PBE gives GdMnPb in P63/mmc, No. 194 (remark: not the ground state) a density of states within about 0.2 eV of the Fermi level of 1.551 states/eV per atom, a spin polarisation near the Fermi level of -52.87 % and a largest spin moment on one atom of 6.688 μB.

SevenNet-0 (machine-learned potential) gives MgZn4O5 in R3m a volume of 12.4 Å³/atom.

EAM (force field) predicts that Fe3CoPtNi in P3m1 (-2.25% biaxial strain in the (0001) plane) has an energy relative to the unstrained cell of 15.85 meV/atom and a mean in-plane stress, positive in tension of -10.07 GPa.

PBE gives ScCrB4 in Pmmm a net moment of 0.19 μB/atom.